First-principles data

We ran DFT-r2SCAN on PrMg<sub>5</sub>Pt<sub>2</sub> in No. 71 and found that its enthalpy of formation is -0.66 eV per atom.
We ran DFT-r2SCAN on monoclinic GeAs (gap: HSE06, wavelength: 589, thickness: 500) and found that its calculated Kane energy at the minimum direct band gap is 1.63 eV.
We ran r2SCAN+rVV10 on Ge<sub>5</sub>As<sub>2</sub>Te in No. 12 (remark: the crystal is unstable) and found that its energy release (−ΔE) on reactive uptake of O<sub>2</sub> is 5.85 eV per molecule.
We ran DFT-r2SCAN on Tl<sub>3</sub>Fe<sub>5</sub>O<sub>9</sub> in No. 5 and found that its largest site-resolved magnetic moment is 3.75 μ_B, its magnetization is 0.00 T and its energy advantage of parallel spin alignment over the best alternative arrangement is -296 meV per magnetic atom.
When Co<sub>2</sub>F<sub>7</sub> in No. 2 is calculated with DFT-r2SCAN, the average volume per atom is 11.6 Å^3/atom.
When SrFe<sub>2</sub>O<sub>4</sub> in No. 40 is calculated with PBE+U, the total magnetic moment per atom is 0.00 μ_B/atom.
When a (110)-oriented VCr<sub>3</sub> surface in No. 225 is calculated with DFT-r2SCAN, the E<sub>surf</sub> is 2.62 J m⁻².
Experiment gives MoTe2 (P63/mmc) a density of 7.78 g/cm³ (hexagonal, powder, theoretical density from lattice constants). We ran r2SCAN+D4 on 2H-MoTe<sub>2</sub> in No. 194 and found that its mass density is 7.51 g/cm^3 and its formation energy with respect to competing phases is -79 meV/atom.